Simulation summary

| Formula | Case | Theory | Remark | Result |
|---|---|---|---|---|
| the reaction CHC(O)O* + O* → CC(O)O* + OH* on Mo(321) | - | RPBE//rev-vdW-DF2 | not checked against measurements | reaction energy with each species adsorbed separately 0.19 eV |
| elementary step *AlF + *H → *Al + *HF over W(110) | - | rev-vdW-DF2 | this method puts whole depositions too far uphill | reaction energy with each species adsorbed separately 2.41 eV |
| SiHCH₂CHCH₂* dissociation to SiCH₂CHCH₂* + H* on Si-terminated RhSi(011), a MnP-type structure indexed with b < a < c | - | RPBE//rev-vdW-DF2 | not checked against measurements | reaction energy with each species adsorbed separately -0.18 eV |
| cyclo[CH(SiCl$_2$)CHCHCHCH](a) → cyclo[CH(SiCl)CHCHCHCH](a) + Cl(a) step on a NbSi$_2$(10$\bar{1}$2) slab with Si termination | - | RPBE//rev-vdW-DF2 | not checked against measurements | reaction energy with each species adsorbed separately -0.43 eV |
| Al(CH$_3$)$_3$ + IrCl(CO)$_3$ → Al(CH$_3$)$_3$Cl + Ir(CO)$_3$ reaction with all species adsorbed on Al/Ir-terminated IrAl(110) | - | RPBE//rev-vdW-DF2 | this method puts whole depositions too far uphill; a bond is so stretched that an adsorbate may be little more than its pieces | reaction energy with each species adsorbed separately -0.21 eV |
| hydroxylated monoclinic HfO$_2$($\bar{1}$11) with 2.3×10¹⁴ cm⁻² terminal and 2.3×10¹⁴ cm⁻² bridging OH groups | reaction O-H* + (O)2Hf(NEtMe)2* → (O)3Hf(NEtMe)* + HNEtMe (later ligand exchange; following O-H* + Hf(NEtMe)4 → O-Hf(NEtMe)3* + HNEtMe and then O-H* + O-Hf(NEtMe)3* → (O)2Hf(NEtMe)2* + HNEtMe; the grafted Hf is bonded to three O of the surface), 1.31 nm² supercell | r2SCAN+rVV10 | not checked against measurements | overall reaction energy, products separated 2.48 eV; reaction energy to separated products at the most favorable site found 1.68 eV; surface reaction energy excluding product desorption 0.71 eV; energy cost of desorbing the gaseous product from the surface 1.77 eV |
| RuHCl(CO)$_3$(a) → RuCl(CO)$_3$(a) + H(a) on the Ru(0001) facet | - | RPBE//rev-vdW-DF2 | this method puts whole depositions too far uphill; a ligand is bound by another atom than usual | reaction energy with each species adsorbed separately -0.52 eV |
| CH$_3$CH(ads) → CH$_3$(ads) + CH(ads) on RuAl(100) with Al termination | - | r2SCAN+rVV10//rev-vdW-DF2 | not checked against measurements | reaction energy with each species adsorbed separately 0.08 eV |
| hydroxylated α-Al2O3(0001), with 5.1 terminal OH and 5.1 bridging OH per nm² | reaction O-H* + HfCl4 → O-HfCl3* + HCl (first ligand exchange), 1.37 nm² cell | HSE06-D3(BJ)//r2SCAN+rVV10 | not checked against measurements | reaction energy with reactants and products at infinite separation -0.61 eV; pre-desorption reaction energy E$_{rxn}$ (vs. separated reactants) -0.82 eV; ΔE for desorption of the volatile product 0.21 eV |
| surface reaction Al(N(CH$_3$)$_2$)3F(ads) → Al(N(CH$_3$)$_2$)2F(ads) + N(CH$_3$)$_2$(ads) on aluminum-terminated Al$_3$Ti(110) | - | rev-vdW-DF2 | this method puts whole depositions too far uphill | reaction energy with each species adsorbed separately -0.89 eV |
| clean TiN(100) | reaction [C2H5O]* + Hf(NMe2)4 → NMe2* + [C2H5O]Hf(NMe2)3 (Hf(NMe2)4 = tetrakis(dimethylamido)hafnium) at a full inhibitor layer of ethanol (bound by EtOH → C2H5O* + ½ H2; 6.7 per nm²), less one molecule per cell,, surface cell area 1.78 nm² | optB88-vdW//r2SCAN+rVV10 | not checked against measurements; other bonds change too | adsorbed-product state energy with respect to the isolated reactants -0.39 eV; reaction energy between isolated reactants and isolated products 0.30 eV |
| clean Cu(111) | reaction C2H3O2* → CH3* + CO2 at a full inhibitor layer of acetic acid (bound by AcOH → C2H3O2* + ½ H2; 6.7 per nm²), surface cell area 1.48 nm² | RPBE//r2SCAN+rVV10 | r2SCAN+rVV10 missed its lab check on layers' densities and losses | reaction energy after desorption of the gaseous product 0.02 eV |